Simulation summary

SiO2 on Si(001) under 1.5% biaxial compression, Si dangling bond (backed by three Si, a centre of the Pb family) near the interface, d_int = 0.9 Å (in Si, from interface #1); HSE06 (remark: one site in one model; one charge is only metastable; this method failed its lab check); (+1/0) charge transition level above the Si VBM: -0.09 eV; energy from the +1/0 defect level up to the conduction band minimum of silicon: 1.03 eV; defect level (+1/0) above EV of a-SiO2: 3.46 eV; separation between the amorphous SiO2 conduction-band edge and the +1/0 trap level, EC − Et: 4.02 eV
a Si vacancy near the interface of Si4O5N2 on Si(001), 1.8 Å into the Si from interface 2, at a site bonded to 4 Si; HSE06 (remark: one site in one model; includes a wider rearrangement of the stack; not converged with the cell's size; this method missed its lab check); (0/-1) charge transition level above the Si VBM: 0.86 eV; energy from the 0/-1 defect level up to the conduction band minimum of silicon: 0.26 eV; defect level (0/-1) above EV of a-Si4O5N2: 3.07 eV; separation between the amorphous Si4O5N2 conduction-band edge and the 0/-1 trap level, EC − Et: 2.93 eV
V_N near the Si3N4/Si(001) interface, interface 2, depth 4.3 Å into a-Si3N4, 3 silicon neighbors; r2SCAN (remark: one site in one model; the same calculation in HSE06 missed its lab check); (+1/0) charge transition level above the Si VBM: 0.28 eV
Si DB with two Si and one O nearest neighbours near the interface of Si(001)/SiO2/HfO2:Al, 0.6 Å into the silicon from its upper (001) interface with SiO2 (interface 1); r2SCAN (remark: one site in one model; the same calculation in HSE06 failed its lab check); (+1/0) charge transition level above the Si VBM: 0.07 eV